Simulation summary

When the ligand transfer F* + AlH(CH3)2 → H* + AlF(CH3)2, which hands H to a top Al atom (originally bonded to 4 F and 2 O) on amorphous-phase AlOF (1.39 nm² slab cell) is calculated with r²SCAN+rVV10 (remark: one site of one small amorphous model; the saddle may be that of another motion; the starting site has a lower form), the hydrogen-aluminum distance in the transition-state geometry, for the bond that forms is 2.72 Å, the aluminum-fluorine distance in the transition-state geometry, for the bond that forms is 2.87 Å, the aluminum-hydrogen distance in the transition-state geometry, for the bond that breaks is 1.59 Å, the fluorine-aluminum distance in the transition-state geometry, for the bond that breaks is 1.97 Å and the lower bound on the imaginary frequency of the transition state is 104 1/cm.